Calculated properties

| formula | symmetry | system | functional | remark | most stable charge state at the dislocation core with the Fermi level at mid-gap [e] | lowest-formation-energy charge state in the bulk crystal, E$_F$ at midgap [e] | +2/+1 charge-state transition energy at the dislocation core, referenced to the bulk valence band edge [eV] | +1/0 charge-state transition energy at the dislocation core, referenced to the bulk valence band edge [eV] | charge transition level ε(+2/+1) in the bulk, relative to the VBM [eV] | charge transition level ε(+1/0) in the bulk, relative to the VBM [eV] |
|---|---|---|---|---|---|---|---|---|---|---|
| carborundum | P6$_3$mc, no. 186 | O on C's site at the Si core of the Frank partial of vacancy type, 4H polytype, b = 1/4[0001], ξ along ⟨11-20⟩, faulted (0001) plane, lowest-energy core among those searched, 12.3 Å line length per defect | HSE06 on r2SCAN geometries | not checked against measurements | 0.00 | 2 | 1.00 | 1.43 | 2.12 | 2.33 |